Calculated properties

HfO2 on InGaZn4O7 (both amorphous), O vacancy with added 2 H (charge +4; 0.5 Å into the amorphous InGaZn4O7 from the interface; nearest its centre are H at 0.6 Å, O at 1.0 Å and H at 1.5 Å) in a stack by PBEsol on HSE06 geometries (remark: atoms' shifts narrowly missed their lab check; one small model of the interface; includes a wider rearrangement of the stack; an unsure alignment; atoms move off their sites; the passivant doesn't stay bonded at the defect; the defect has rebonded away from its first site) → defect-induced Zn 2p core-level binding-energy shift without final-state effects, for an individual atom 3.4 Å from the defect centre 0.51 eV, defect-induced Ga 2p core-level binding-energy shift without final-state effects, for an individual atom 3.4 Å from the defect centre 0.10 eV, defect-induced Ga 2p core-level binding-energy shift without final-state effects, for an individual atom 3.7 Å from the defect centre 0.38 eV, defect-induced Zn 2p core-level binding-energy shift without final-state effects, for an individual atom 3.8 Å from the defect centre 0.68 eV, defect-induced O 1s XPS binding energy shift in the initial-state approximation for the one atom of the lower-valued of 2 types located 3.8 Å from the center of the defect 0.26 eV, defect-induced O 1s core-level binding energy shift (initial-state approximation, single atom at 3.8 Å from the defect centre, higher-valued of 2 groups there) 0.37 eV
F-43m InSb host with magnesium incorporated at 1.56% of the indium lattice positions (2.3×10²⁰ cm⁻³), neutral dopants in a periodic supercell, lattice constants fixed at the undoped r2SCAN+rVV10 values, without SOC by LAK on r2SCAN geometries (remark: not checked against measurements) → band velocity at EF normalised to the undoped value after correction for band folding by the dopant array 0.98, Bloch spectral weight of the unfolded band at the Fermi level EF 99 %, site-projected band weight on Mg (Fermi surface) 0.1 %, replaced-atom character of the undoped band at the Fermi surface 0.3 %
Ge (germanium), pair made of substitutional indium and substitutional phosphorus, at the measured lattice, charge 0, C3v symmetry, local vibrational mode: the highest of 2, 2-fold degenerate by r²SCAN → fractional contribution of the defect's phosphorus atom to the kinetic energy of the mode 0.78, maximum kinetic energy distribution (KED) fraction among the 3 germanium atoms 2.39 Å from the defect's phosphorus 0.07, mode KE fraction on one Ge at 2.39 Å from defect P (2nd highest of 3 values) 0.07, squared amplitude of the normalised mass-weighted eigenvector on a Ge atom 2.39 Å from the defect P, 3rd largest of 3 such values 0.07
GaN (gallium nitride), pair made of gallium-site manganese and a nitrogen interstitial, ground-state structure at each charge state q by HSE (remark: not checked against measurements) → (+/0) level relative to the valence band maximum 1.01 eV, ∂(ε(+1/0) − E_VBM)/∂P 8 meV/GPa, pressure coefficient of the depth of the (+1/0) charge transition level below the conduction band edge 30 meV/GPa
tetragonal strontium titanate [I4/mcm, no. 140], titanium-site mercury, total magnetization (μB): 0 for q = 0, 1 for q = -1, metastable minimum for q = 0 by r²SCAN (remark: one charge is never the lowest (negative U); depends on the cell's size; may include a distortion of the host itself; such values missed their lab check) → emission bandwidth at 0 K for electron capture by a center of charge 0 0.57 eV
Ru [P63/mmc], ordered alloy with Sc on 1 of 16 Ru sites, neutral Ru15Sc cell of symmetry P-6m2 by r²SCAN → mean lattice parameter ⟨a⟩ (host-cell basis) 2.717 Å, average lattice parameter c referred to the host unit cell 4.315 Å
amorphous In-Ga oxide (In:Ga = 1:2), O atom (bonded to 2 In and 2 Ga at 1.84 to 2.29 Å), defect-free, quenched sample 3 by r²SCAN (remark: such values missed their lab check; a learned potential made the glass) → C_Q(¹⁷O) -3.54 MHz, asymmetry ηQ of the quadrupole coupling tensor 0.69
H_i in a-In-Ga-Mg-O (In:Ga:Mg = 1:1:1), +1 charge, hydroxyl H on an O linked to Mg at 2.00, 2.00 Å and In at 2.22 Å, next O at 1.85 Å from H by r²SCAN (remark: a learned potential made the glass; this method's wavenumbers just missed their lab check) → harmonic ν(O-H) 3486 cm-1, O-H bond length 0.975 Å, QTAIM charge of H 0.58 e
regular Si-Si bond with added OH near the interface of SiO2 on Si0.75Ge0.25(001) strained to Si, distance from interface 1 into the Si0.75Ge0.25: 1.6 Å by TASK (remark: one site in one model; a metastable level in HSE06; a lower structure may be missing; its depth differs with its charge; the same calculation in HSE06 missed its lab check) → trap energy ET − EV for the 0/-1 transition, with respect to the Si0.75Ge0.25 valence band 0.24 eV
substitutional P on the Si sublattice with added H, close to the interface of SiO2 on Si(001) (model 3), 0.3 angstroms inside the silicon from interface 1 by HSE (remark: one site in one model; the passivant doesn't stay bonded at the defect) → total spin moment in charge state +2 0.00 μB
Si3H8* → SiH3SiH2* + SiH3* on Co-precovered, Si-terminated CoSi2(111) (5.4 Co/nm²), A = 1.12 nm² by harmonic transition-state theory on r2SCAN+rVV10//rev-vdW-DF2 (remark: the same calculation in rev-vdW-DF2 missed its lab check on clean surfaces' barriers; the program warned about an electronic state; the path may rise further; only an estimate, as no saddle converged) → log10 of the reaction probability per gas-surface collision at 300 °C 0.0
Mg_1 on Ta(100) by transition-state theory on r2SCAN+rVV10 (remark: this method missed its lab check on barriers) → jump rate per path along the easiest diffusion direction at 25 °C 19000 s⁻¹, jump rate per path along the easiest diffusion direction at 100 °C 1e+06 s⁻¹, jump rate per path along the easiest diffusion direction at 250 °C 9.1e+07 s⁻¹, jump rate per path along the easiest diffusion direction at 400 °C 1.1e+09 s⁻¹
gadolinium-doped GaN, hexagonal BN-like polymorph with planarity enforced, 33.3% cation-site doping, in-plane cell vectors of the wurtzite phase's (0001) plane scaled by +1% biaxial strain, one special quasi-random Ga32Gd16N48 cell by r²SCAN (remark: not checked against measurements) → energy relative to the wz film 311.9 meV per formula unit
aqueous cleavage of the Si-Si bond of SiH2(NH2)-SiH3 (a cluster model of silicon-rich nitride) by F⁻, associative pathway, 3 additional explicit waters, etchant concentration 1 mol/L by LC-ωPBE-D3(BJ)/SMD//B3LYP-D4 (remark: this method missed its lab check) → Int3 adduct free energy vs. free reactants (25 °C) 32.9 kJ mol⁻¹, Gibbs energy of the fourth transition state relative to the separated reactants (Si-Si breaks, 25 °C) 64.1 kJ/mol, ΔG_INT4 relative to infinitely separated reactants (bond cleaved, new group on the centre), 25 °C 23.5 kJ mol⁻¹, ΔG (separated reactants → TS5, H transfer, T = 25 °C) 27.9 kJ mol⁻¹, G_rel of the product complex (25 °C, reference: infinitely separated reactants) -65.7 kJ mol⁻¹
Ta2C [P-3m1], interstitial N, under 1 bar of N2, if no compound forms by RPBE on rescaled r2SCAN geometries (remark: not checked against measurements; beyond the dilute limit, so only a formal value) → log10 of the nitrogen solubility (atoms per host atom) at 100 °C 3.7, log10 of the nitrogen solubility (atoms per host atom) at 400 °C -0.2, log10 of the nitrogen solubility (atoms per host atom) at 800 °C -1.9
anatase cell of 12 TiO2 units with 2 Zn and 4 Sb occupying Ti positions, lowest arrangement found, stress-free, space group Cc, the ideal anatase cell's axes a ≤ b by PBEsol on r2SCAN+rVV10 geometries (remark: not checked against measurements) → average Born effective charge of Sb along the a axis 5.46 e, mean antimony dynamical effective charge along the b axis 5.22 e, ⟨Z*cc⟩ of Sb 4.88 e, average Born effective charge of O along the a axis -2.44 e, mean oxygen dynamical effective charge along the b axis -2.48 e, ⟨Z*cc⟩ of O -2.31 e
free-standing (111) slab of polar orthorhombic (Pca21) HfO2 with 6 cation layers, polar axis c, with 1 × (OH⁻ added on the positive face and H⁺ added on the negative face), doped with 1 Ti for Hf per 45 Å² cell, dopants in the middle layers by r2SCAN+rVV10 (remark: not checked against measurements) → average effective coordination number of Ti 6.1, ⟨d_bond⟩ of Ti 2.026 Å, average net Bader charge per Ti atom 2.35 e, mean change of the bond vectors well away from the dopants 0.01 Å
gaseous MoO2(OH), name: hydroxodioxomolybdenum by binary-encounter-Bethe (BEB) theory on G0W0 levels//ωB97X-D3(BJ) (remark: not checked against measurements) → total cross section for ionization by electron impact at 10 eV 0.0432 Å², total cross section for ionization by electron impact at 12 eV 0.197 Å², total cross section for ionization by electron impact at 15 eV 1.05 Å², total cross section for ionization by electron impact at 20 eV 3.07 Å², total cross section for ionization by electron impact at 30 eV 5.92 Å², total cross section for ionization by electron impact at 50 eV 8.58 Å²
CO adlayer on the Al-terminated Ni2Al3(10-11) surface, A = 1.21 nm² by optB88-vdW//rev-vdW-DF2 (remark: not checked against measurements; the surface itself rearranges; a forced packing, past saturation) → ΔE_ads per adsorbate (mean, 14.1 nm^-2, negative = exothermic) -0.60 eV
AlTi2N [P63/mmc, no. 194], oxygen hopping between interstitial positions by r2SCAN+rVV10 on rescaled r2SCAN geometries (remark: not checked against measurements) → migration energy Em within the (001) plane excluding ZPE 1.71 eV, Em in the (001) plane (incl. r2SCAN ZPE) 1.69 eV
cubic boron arsenide [F-43m, no. 216], boron-site chromium, overall spin moment 2 μB when the defect charge is +1, 3 μB when it is 0 by r²SCAN (remark: may be a broken-symmetry spin state; such values missed their lab check) → energy released on relaxing charge state +1 from the equilibrium geometry of charge state 0 to its own 0.19 eV, mean number of phonons emitted (Huang–Rhys factor) on relaxing in charge state +1 from the charge 0 geometry 12, effective phonon energy ħΩ in charge state +1, along the +1/0 configuration coordinate 16 meV, energy released on relaxing charge state 0 from the equilibrium geometry of charge state +1 to its own 0.17 eV, mean number of phonons emitted (Huang–Rhys factor) on relaxing in charge state 0 from the charge +1 geometry 11, effective phonon energy ħΩ in charge state 0, along the +1/0 configuration coordinate 16 meV
H_i in a-In-Al-Zn-O (In:Al:Zn = 3:1:2), 154-atom supercell, sample 3 by HSE06 (relaxed in HSE06) + transition-state theory with r2SCAN prefactors (remark: a learned potential made the glass; the activation energy is too high, to judge by measurements on In-Ga-Zn oxides) → Arrhenius Ea of defect diffusivity D, charge +1, 100–400 °C 1.43 eV, log₁₀(D₀ / cm² s⁻¹) for charge state +1, 100–400 °C -0.9
α-Al2O3 [R-3c], Ca on Al's site next to Ge on Al's site, charge +1, spin 1/2, about C1 symmetry, nucleus: Al with 6 O at 1.80 to 2.01 Å, 1.99 Å from the atom with the most spin by HSE (remark: the isotropic part lacks core polarization) → aluminum-27 A-tensor principal value closest to zero -14.1 MHz, intermediate-magnitude principal value of the ²⁷Al hyperfine tensor -15.3 MHz, ²⁷Al principal hyperfine constant Aii (largest in magnitude) -16.4 MHz
aqueous conversion of [ReO3(H2PO4)(H2O)2] (octahedral, singlet, ligand bound by 1 phosphoryl O, protonated at phosphoryl O ×2) to [ReO3(H3PO4)(OH)] (trigonal bipyramidal, singlet, ligand bound by 1 phosphoryl O, protonated at phosphoryl O ×3), balanced by liquid water; ligand, in any protonation state: phosphate by ωB97M-V/SMD//B3LYP-D4 with 12 explicit outer waters and a learned potential's vibrations (remark: not checked against measurements; unsure by about 10 kJ/mol) → Gibbs energy change under standard-state conditions at 25 °C 12.0 kJ mol⁻¹
regular Si-Si bond with added H and OH near the interface of SiO2 on Si0.5Ge0.5(001) strained to Si, distance from interface 1 into the Si0.5Ge0.5: 1.6 Å by HSE (remark: one site in one model; its depth differs with its charge) → total spin moment in charge state +2 0.00 μB
standard-density a-SiO2 network prepared by the bond-switch technique, one HCl molecule by PBE0-D3(BJ) on r2SCAN+rVV10 geometries (remark: not checked against measurements; the glass is a bond-switching model; in some cells the gas only turns or shifts at the saddle, or the top is approximate, as no saddle converged) → energy barrier for permeation from the gas phase to the highest saddle point on the most favourable path through the glass, median across 5 simulation cells 1.05 eV, overall diffusion barrier along the optimal minimum-energy path (MEP) through the glass, referenced to the lowest-energy site (5-cell median) 1.40 eV
Rh (rhodium) [Fm-3m, no. 225], (13 11 -1) surface, miscut from (110), without reconstruction by LDA on rescaled PBEsol geometries (remark: not checked against measurements) → WF 4.96 eV
ordered Mg0.5Zn0.5Se [P-4m2, no. 115], zinc-site carbon, alloy with an ordered atomic arrangement by r2SCAN+rVV10 with HSE06 band edges (remark: a charge may not be stable) → lowest value of q among the stable charge states -2 e
reaction MoCp2Cl2* → MoCp2Cl* + Cl* on Mo(110) precovered with 1.7 (Cp) per nm², A = 1.75 nm² by harmonic transition-state theory on rev-vdW-DF2 (remark: this method missed its lab check on clean surfaces' barriers; the path may rise further; any barrier to entering the layer is left out; only an estimate, as no saddle converged; may be too fast, as any rise to the separated fragments isn't counted; further bonds break past the saddle) → decadic logarithm of the reactive sticking coefficient at 300 °C in the absence of blocking by the layer 0.0
the aqueous reaction S(O)2(OH)(OOH) + H14Si9 (SMILES [SiH2]1[SiH]2[SiH2][SiH]3[SiH2][SiH]1[SiH2][SiH]3[SiH2]2) → H2SO4 + H14OSi9 (SMILES O[Si]12[SiH2][SiH]3[SiH2][SiH]([SiH2][SiH]1[SiH2]3)[SiH2]2), undissociated molecules at 1 mol/L in pure water, no explicit solvent by r2SCAN-D4/SMD//B3LYP-D4 (remark: checked against only a few measurements) → Gibbs free energy change for the reaction at 25 °C -406.1 kJ mol⁻¹
clean InP(110) surface with an adsorbed Zn_4 cluster, lowest-energy geometry found, no chemical reaction with the support by rev-vdW-DF2 (remark: the same calculation in r2SCAN+rVV10 missed its lab check; the intact adatom is only metastable; the flat form isn't level) → per-atom dissociation energy of the supported cluster into isolated adatoms -0.02 eV
clean tungsten (110) surface, reaction NMe2* → NMe* + CH3* (ligand's decomposition on a metal; following HNMe2 → NMe2* + H), surface supercell of 1.13 nm² by r2SCAN+rVV10 → Bader charge on the reacting C atom in the transition state -0.19 e, Bader charge on the reacting N atom in the transition state -1.13 e